Calculated properties

When the band of the C-H stretch of CH bonded to two C and Ru (mixed with the antisymmetric C-H stretch of CH3 bonded to C; one mode per cell) at the reacting site after the step O-H* + Ru(EtCp)(dmpd) → O-Ru(dmpd)* + EtCpH (dmpd = 2,4-dimethylpentadienyl) on α-cristobalite SiO2(101) surface with 4.9 single silanol groups per nm² (cell area 1.6 nm²) is calculated with r2SCAN+rVV10 (remark: not checked against measurements; the product may have lower forms), the IR intensity per cell with the field normal to the surface is 8.5 km/mol.